F on O's site in amorphous InGaZnO4 (cooled at 270 K/ps)
functional: r²SCAN
remark: a learned potential made the glass; not checked against measurements; the sites that gave a value needn't be typical
standard deviation σ of the site-resolved reaction energies for filling oxygen vacancies of charge 0 from ½F2 to give defects of charge +1 with the Fermi level at the bottom of the conduction band: 0.40 eV
standard deviation σ of the site-resolved reaction energies for filling oxygen vacancies of charge +2 from ½F2 to give defects of charge +1 with the Fermi level at the bottom of the conduction band: 0.50 eV

a-Al2O3 (7.2 OH/nm²), reaction [C8H17S]* + Mo(CO)6 → [C8H17S]Mo(CO)5* + CO at a full inhibitor layer of 1-octanethiol (bound by OctSH + OH* → C8H17S* + H2O; 4.5 per nm²), less one molecule per cell,, 1.11 nm² supercell, gas pressure 10 Pa
functional: transition-state theory on rev-vdW-DF2//r2SCAN+rVV10
remark: not checked against measurements; an unconfirmed saddle; one patch of a glass that a learned potential made; the slab has a lower form; with estimated vibrations
log10(net TOF / s⁻¹) at 150 °C, without competing reactions: -28.4
log10(net TOF / s⁻¹) at 250 °C, without competing reactions: -23.0
log10(net TOF / s⁻¹) at 350 °C, without competing reactions: -19.4

gaseous Zr(MeCp)⁻, triplet, anion of: (methylcyclopentadienyl)zirconium
functional: r2SCAN-D4//ωB97X-D3(BJ)
electronic energy of the quintet relative to the triplet: 0.14 eV

Ag single atom on pristine 2D hexagonal bilayer SiO2, free-standing
functional: r2SCAN+rVV10
remark: this method missed its lab check
E_sheet + E_free atom − E_sheet+atom at the most stable site: 0.42 eV
transition-state energy for penetration relative to the free atom: 0.26 eV
energy change on moving one Ag atom from the bulk to its most stable site: 2.74 eV
energy change on moving one Ag atom from the bulk to the transition state for crossing the sheet: 3.43 eV

B2 RhZn
functional: r²SCAN
remark: not checked against measurements
G/A (ballistic) across (001): 1.04 ×10¹⁵ S/m²
G/A (ballistic) across (110): 1.01 ×10¹⁵ S/m²
G/A (ballistic) across (111): 1.01 ×10¹⁵ S/m²
mean ballistic G/A, averaged over all planes: 1.02 ×10¹⁵ S/m²

HfO2/SiO2 on Si(001), O atom (bonded to 2 Si at 1.65 to 1.66 Å with an angle of 141°; 2.1 Å from the defect's centre; 0.1 Å into the Si from the Si/SiO2 interface at the channel's upper face) at a Si dangling bond (backed by two Si and one O) with added F (charge 0; 0.2 Å into the Si from the Si/SiO2 interface at the channel's upper face) in a stack
functional: HSE06 ΔSCF
remark: atoms' shifts narrowly missed their lab check; one small model of the interface
ΔEB(O 1s) relative to the same atom in the defect-free system: 0.18 eV

W in Im-3m, Co migration by the vacancy mechanism, path: the lowest for long-range travel, on W's site, paired with a vacancy of W
functional: PBEsol
remark: this method missed its lab check
activation energy for migration under hydrostatic strain, volume change -1.5%: 1.558 eV
activation energy for migration under hydrostatic strain, volume change +1.5%: 1.576 eV
activation energy for migration in the most favorable orientation, (110) biaxial strain of -2%: 1.421 eV
activation energy for migration in the most favorable orientation, (110) biaxial strain of +2%: 1.464 eV
Em under [100] uniaxial stress at -1% strain (most favourable orientation): 1.553 eV
Em under [100] uniaxial stress at +1% strain (most favourable orientation): 1.557 eV

gas-phase reaction Pt(EtCp)2 → Pt(EtCp) + EtCp
functional: r2SCAN-D4//PBE0-D3(BJ)
remark: not checked against measurements
reaction enthalpy for bond cleavage at 298 K: 308.0 kJ mol⁻¹

gaseous Cu(OiPr)⁻, doublet, anion of: isopropoxocopper
functional: ωB97X-D3(BJ)
Hirshfeld charge of the copper atom: -0.33 e
Hirshfeld charge on the isopropoxide ligand: -0.67 e
Hirshfeld spin on Cu: 0.91
Hirshfeld spin population of the OiPr group: 0.09

HfN in Fm-3m, cubic, Ag at the Hf position
functional: optB86b-vdW on r2SCAN geometries
remark: not checked against measurements
heat of solution of silver (references: bulk Ag and bulk Hf): 4.60 eV

reaction HCl* → Cl* + H* on Al/Ni-terminated NiAl(110) precovered with 8.5 O per nm², supercell area of 0.94 nm²
functional: RPBE//rev-vdW-DF2
remark: the barrier may be too high, as the path starts above the reactants' lowest state; the surface itself rearranges; the layer rearranges into a higher form than its reference, and a lower one may exist
Ea,app (from the gas-phase reactant): 0.87 eV
change in transition-state energy from the clean surface, with both energies relative to the gas: 0.56 eV

clean Pt(111) vs. amorphous HfO2 with 6.7 OH/nm², initial uptake of tetrakis(dimethylamido)hafnium after the inhibitor acetylacetone (enol) (100 Pa; a full layer wherever it stays), 10 Pa precursor partial pressure
functional: transition-state theory on r2SCAN+rVV10 (no better than guessing on published processes)
remark: this method missed its lab check on sticking probabilities; first steps on ideal surfaces, not a film's selectivity; one patch of a glass that a learned potential made; the limits are for a further step that takes 1 s or no time; this approach missed its lab check on selectivity; uptake on HfO2 may be too low
log10 uptake-rate ratio, Pt(111) over HfO2, at 150 °C (lower bound): 13.2
log10 uptake-rate ratio, Pt(111) over HfO2, at 250 °C (lower bound): 10.8
log10 uptake-rate ratio, Pt(111) over HfO2, at 350 °C (lower bound): 9.2
orders of magnitude by which uptake on Pt(111) is faster than on HfO2 at 150 °C, upper limit: 20.0
orders of magnitude by which uptake on Pt(111) is faster than on HfO2 at 250 °C, upper limit: 19.1
orders of magnitude by which uptake on Pt(111) is faster than on HfO2 at 350 °C, upper limit: 18.0

second transition state in the aqueous cleavage of the Si-H bond of Si(GeH3)F2-H (a cluster model of SiGe) by HF2⁻, 3 further explicit waters, etchant at 1 mol/L, associative path; at this point: Si-F forms and H transfer
functional: B3LYP-D4/C-PCM
Si(central)–H(leaving) bond length: 1.483 Å
imaginary-mode frequency νi (magnitude): 204 cm-1
Si-F distance (forming bond): 2.275 Å
forming bond–leaving group bond angle: 78 °

amorphous oxide with a metal composition of In:Ga:Zn = 1:2:1, O atom (neighbours Ga at 1.85 Å (which has 3 O), Ga at 1.91 Å (4 O), Ga at 2.04 Å (5 O); 2.05 Å from the defect) at an O vacancy holding one H (charge 0; as H on metal; the missing O was bonded to 2 Ga and 1 Zn; nearest metals Ga at 1.6 Å, Zn at 2.1 Å, Ga at 2.3 Å, Ga at 3.1 Å and Zn at 3.1 Å)
functional: r²SCAN
remark: not checked against measurements; a learned potential made the glass; this form is never the stable one in HSE06
¹⁷O isotropic hyperfine coupling constant: -35.2 MHz
¹⁷O hyperfine tensor eigenvalue closest to zero: -26.3 MHz
intermediate-magnitude principal value of the ¹⁷O hyperfine tensor: -26.8 MHz
¹⁷O hyperfine coupling Azz (largest-magnitude principal value): -52.5 MHz

HF-induced Si–C bond scission in Si(OSiH3)(OH)2–CH3 (low-k OSG cluster model) in water, 3 additional explicit water molecules, 1 M etchant, associative mechanism
functional: DLPNO-CCSD(T)/CBS//B3LYP-D4 plus ωB97M-V/SMD solvation
remark: this method missed its lab check
Gibbs free energy of the reactant complex relative to the separated reactants at 25 °C: 22.3 kJ mol⁻¹
G(TS1) − ΣG(isolated reactants) at 25 °C (Si–F bond formation and 4 H transfers): 126.1 kJ mol⁻¹
free energy ΔG of the reaction intermediate referenced to infinitely separated reactants (adduct, 25 °C): 47.6 kJ mol⁻¹
relative Gibbs energy of TS2 at 25 °C (Si-C cleavage and 3 H transfers, separated reactants = 0): 172.4 kJ mol⁻¹
Gibbs energy ΔG of the post-reactive complex relative to the reactants at infinite separation (25 °C): -98.4 kJ mol⁻¹

a shorted capacitor of tetragonal (P4mm) PbTiO3 (001) between SrO-ended SrRuO3(001) electrodes, 17 cation planes thick, ending in TiO2, at -2% biaxial strain, cubic perovskite SrRuO3 strained to fit the film, abrupt single-domain model
functional: RPBE on r2SCAN+rVV10 geometries
remark: not checked against measurements; sensitive to spin; carriers spilled into the film in r2SCAN+rVV10, so barriers and fields reflect a pinned band edge, not the interface
Ez in the film (+z along the out-of-plane polarization): -6.0 MV/cm

Ru(0001), with a quarter layer of O in hcp hollows (2×2), reaction SiMe3(NMe2) → C5H14NSi* + H* (by C-H scission, on the surface's metal atoms; SiMe3(NMe2) = (dimethylamino)trimethylsilane), 1.01 nm² cell
functional: optB88-vdW//r2SCAN+rVV10
remark: r2SCAN+rVV10 missed its lab check on barriers
transition-state energy relative to the adsorbed state: 0.42 eV
ΔETS (vs. separated reactants): -0.62 eV

aqueous oxidation of the Si-H bond of Si(AsH2)(SiH3)(OH)-H (a cluster model of silicon with arsenic) by HO2⁻, 3 more waters included explicitly, 1 mol dm⁻³ etchant, oxidation proceeds stepwise
functional: r2SCAN-D4/SMD//B3LYP-D4
remark: this method missed its lab check; the change with temperature is unreliable
base-10 logarithm of the per-bond Eyring rate in s⁻¹ at 80 °C and an etchant concentration of 1 mol L⁻¹: 7.8

bare Mo(110), reaction [C4H9S]* + GaCl3 → Cl* + [C4H9S]GaCl2* at a full inhibitor layer of butanethiol (bound by BuSH → C4H9S* + ½ H2; 5.9 per nm²), less one molecule per cell,, 1.54 nm² cell
functional: rev-vdW-DF2//r2SCAN+rVV10
remark: not checked against measurements; the top may be a constrained point on the way into the layer
ΔETS (vs. separated reactants): 0.18 eV

BN in F-43m, coherent twin boundary on (111), a rotation twin, with 2×10²⁰ free holes per cm³
functional: r²SCAN
remark: not checked against measurements
fault energy per unit area: 93.3 mJ/m²

cubic GaP, Ga vacancy, charge -2, spin 1/2, about C3v symmetry, nucleus: P with 3 Ga at 2.32 to 2.34 Å, 3.64 Å from the atom with the most spin, mean of 3 alike
functional: HSE06
net unpaired spin inside the atomic Voronoi polyhedron: 0.032 electrons
s-orbital spin population in the atom's PAW sphere: 0.003 electrons
p-orbital spin population in the atom's PAW sphere: 0.016 electrons
d-orbital spin population in the atom's PAW sphere: 0.001 electrons

bare Rh(111), C atom (bonded to H, 2 C and Mg, and to Rh of the surface) of intact adsorbed MgCp2, coverage 1.01 per nm²
functional: PBEsol ΔSCF on r2SCAN+rVV10 geometries
remark: not checked against measurements; partly dissociated, with a bond stretched by over 18%; at best metastable, as a reacted form is lower
core-level C 1s binding-energy shift (relative to C bonded to H, 2 C and Mg in gaseous MgCp2, after adding the adsorbate-free surface's work function): -0.69 eV

dissociative ionization of gas-phase RuBr2(CO)4 by electron impact to give RuBr(CO)4⁺ + Br + 2e⁻
functional: r2SCAN-D4//ωB97X-D3(BJ)
remark: not checked against measurements
thermodynamic energy threshold E_thr at 0 K: 10.32 eV

amorphous In-Ga-O with In:Ga = 3:1, O atom (bonded to 4 In; 3.75 Å from the defect) at an O vacancy holding two H (charge 0; as two H on metals; the missing O was bonded to 1 In and 2 Ga; nearest metals Ga at 1.8 Å, In at 2.2 Å, Ga at 2.5 Å, Ga at 2.9 Å and Ga at 3.5 Å)
functional: LAK on r2SCAN geometries
remark: such values missed their lab check; a learned potential made the glass
¹⁷O NMR quadrupolar coupling parameter C_Q: 3.55 MHz